First-principles data

When RuRh3Co2 (P3m1) is calculated with GGA-PBEsol, the electronic DOS in a window of about ±0.2 eV centered on the Fermi energy is 1.234 states/eV per atom, the spin polarisation near the Fermi level is -3.18 %, the Voigt–Reuss–Hill shear modulus is 127.4 GPa, the Hill-averaged Young's modulus is 331.2 GPa, the elastic stiffness c11 is 485.4 GPa and the elastic stiffness c12 is 176.4 GPa.